First-principles data

Calculations on C on B's site next to a vacancy of N in h-BN (P63/mmc) (at the measured lattice, charge -1, spin 1/2, about C1 symmetry, nucleus: B with 2 N at 1.41 to 1.45 Å and 1 C at 1.55 Å, 1.55 Å from the atom with the most spin) with DD-PBE0 on HSE06 geometries (remark: this charge is never the stable one) yield an a_iso(¹¹B) of -17.9 MHz, a dipolar hyperfine coupling T of ¹¹B (A∥ = a_iso + 2T) of 3.39 MHz, a ¹¹B quadrupolar coupling constant CQ of 4.02 MHz and a Voronoi spin population of the atom of 0.070 electrons.